First-principles data

* near-interface O vacancy complexed with 2 H atoms at a-Al2O3/β-Ga2O3(-201), 0.7 Å into the a-Al2O3 from interface 2: HSE06 (remark: one site in one model; the passivant doesn't stay bonded at the defect; its depth differs with its charge; this method missed its lab check) defect transition energy (+4/+2) measured upward from the top of the β-Ga2O3 valence band 3.00 eV